{"compound": "hexagonal Pt3Mn", "space_group": "No. 194", "system": "(0001) surface, 4.5 Å thick", "method": "PBEsol", "surface energy [J/m²]": 1.90}
{"compound": "trigonal GaIn3As4", "space_group": "No. 156", "system": "(11-20) surface, 6.3 Å thick", "method": "r²SCAN+D4", "surface energy [J/m²]": 0.63}
{"compound": "trigonal NiNaO6I", "space_group": "No. 149", "system": "(11-20) surface, 7.4 Å thick", "method": "r2SCAN", "electron affinity [eV]": 6.32}
{"compound": "monoclinic Al2In3P3Sb2", "space_group": "No. 8", "system": "(010) surface, 4.2 Å thick", "method": "r2SCAN", "electron affinity [eV]": 3.54}